Calculations on near-interfacial V_O defect with one H atom added, a-HfO2 on a-InGaZn4O7 (0.9 Å into the a-InGaZn4O7 from interface 2) with hybrid DFT (HSE06) (remark: one site in one model; the glass itself may hold the carrier; the passivant doesn't stay bonded at the defect; a nearby site is lower; a lower state of another sort isn't counted; includes a wider rearrangement of the stack; its depth differs with its charge; this method missed its lab check) yield a thermodynamic transition level ε(+3/+2) relative to the valence band maximum of amorphous InGaZn4O7 of 0.28 eV.
Calculations on near-interfacial V_O defect with one N atom added, a-Al2O3 on a-InGaZn4O7 (0.1 Å into the a-Al2O3 from interface 1) with hybrid DFT (HSE06) (remark: one site in one model; the glass itself may hold the carrier; includes a wider rearrangement of the stack; this method missed its lab check) yield a thermodynamic transition level ε(+2/+1) relative to the valence band maximum of amorphous InGaZn4O7 of 1.60 eV and a thermodynamic transition level ε(+2/-1) relative to the valence band maximum of amorphous InGaZn4O7 of 1.61 eV.